Computed values

According to DFT-PBE, a (110)-oriented Cr1 Li1 Ru2 surface in Fm-3m, cubic (4.1-Å-thick slab) (remark: doubtful) has a mean distance to the nearest neighbour of 2.353 Å, a distance between the film's outermost nuclei of 3.527 Å and a shortest distance between two atoms of 2.232 Å.

At the WC level, Mo1 O9 W2 in Cmmm, orthorhombic (remark: doubtful: it includes the strain energy of another functional's geometry) shows an energy of formation of -2.07 eV/atom.

According to DFT-PBEsol, a neutral Co-on-Ni antisite (CoNi) in Co2 Ni1 Si6 in Immm, orthorhombic (relative to the pure elements, supercell of 36 atoms) (remark: doubtful: it includes the strain energy of another functional's geometry) has a defect formation energy of -0.10 eV.

According to DFT-PBE, Al1 Ir1 in R-3m, rhombohedral (remark: doubtful) has a density of states within about 0.4 eV of the Fermi level of 0.268 states/eV per atom.

According to DFT-PBE, a (101)-oriented cadmium indium selenide surface in I-42m, tetragonal (15.9-Å-thick slab) has an electron affinity of 4.90 eV.

According to DFT-PBE, a neutral Ir-on-W antisite (IrW) in Ir1 O5 W1 in Amm2, orthorhombic (relative to the pure elements, supercell of 28 atoms) has a defect formation energy of 5.18 eV.

According to DFT-PBEsol, a (110)-oriented zinc-blende SnGe surface (6.6 Å film with H-terminated surfaces) has an ionization energy of 4.61 eV.

According to DFT-PBE, Hf3 N6 Ti2 Zr1 in Pm, monoclinic (remark: doubtful: it includes the strain energy of another functional's geometry) has an energy of mixing from HfTiN2 and HfZrN2 in the P2/m structure of 10.06 meV/atom.

According to DFT-PBEsol, V2MnCo in P4/mmm has a density of states within about 0.2 eV of the Fermi level of 0.845 states/eV per atom, a mean Fermi velocity of 2.575 10⁵ m/s, a spin polarisation near the Fermi level of 41.69 %, a largest spin moment on one atom of 1.092 μB, a shear modulus (Hill average) of 91.66 GPa and a Young's modulus (Hill average) of 243.3 GPa.

At the rev-vdW-DF2 level, a (001)-oriented Hf1 Si4 Ti1 surface in C2/m, monoclinic (21.7-Å-thick slab) shows a work function of 4.49 eV.

At the DFT (LDA) level, ZrAsBr in P3m1 (remark: doubtful) shows a hole mass (harmonic mean over directions) of 1.091 m_e.

At the DFT (LDA) level, a substitutional Hg impurity at the In site (HgIn) in As1 In1 Ni6 in P4/mmm, tetragonal (sublattice concentration 1/4) (remark: doubtful: it includes the strain energy of another functional's geometry) shows a substitution energy of 0.94 eV.

According to SevenNet-l3i5 (machine-learned potential), a neutral vacant Si site (VSi) (site 5 of 5) in C6 Si5 Sn1 in P3m1, trigonal (relative to the pure elements, supercell of 36 atoms) has a defect formation energy of 6.65 eV.

According to SevenNet-l3i5 (machine-learned potential), S1 Se3 Sn2 in R-3m, rhombohedral has a volume of 27.5 Å³/atom.

According to RPBE, a (001)-oriented Ba1 S3 Se1 surface in P21/m, monoclinic (6.8-Å-thick slab) (remark: doubtful: it includes the strain energy of another functional's geometry) has a surface energy of 0.01 J/m2.

According to DFT-PBE, a (001) thin film of Li1 Zn1 (thickness ≈ 7 Å, Mg substituted for the outermost Li) has a work function of 3.45 eV.